{"formula": "Sm2Co15Ga2", "sg": "R-3m", "case": "(12-32) surface", "xc": "r2SCAN meta-GGA", "surface energy [J/m2]": 1.99}
{"formula": "YAu3(NO2)4(NO3)16", "sg": "P-1", "case": "(010) surface", "xc": "r²SCAN+rVV10", "remark": "may be polar", "surface energy [J/m2]": 0.30}
{"formula": "orthorhombic CaLaAuSi₃ (110)", "sg": "#69", "xc": "r2SCAN meta-GGA", "surface energy [J/m2]": 1.03}
{"formula": "Ir3Ge7", "sg": "Im-3m", "case": "(111) surface", "xc": "r2SCAN meta-GGA", "surface energy [J/m2]": 0.97}